First-principles data

Formula & System & Theory & Average Sb-N bond distance [angstrom] & Average Si-N bond distance [angstrom] & Average Si-C bond distance [angstrom] & Closest approach of hydrogen atoms in different molecules [angstrom] & Nearest C–H distance between neighboring molecules [angstrom] & Closest approach of carbon atoms in different molecules [angstrom] \\
\hline
solid C15H39N4SbSi3 (SMILES C[Si](C)(C)[N]1CCN2CC[N]([Si](C)(C)C)[Sb]1[N]([Si](C)(C)C)CC2) & molecular solid, space group: R3̄, formula units per primitive cell: 2 & rev-vdW-DF2 & 2.083 & 1.741 & 1.885 & 2.23 & 2.92 & 3.78 \\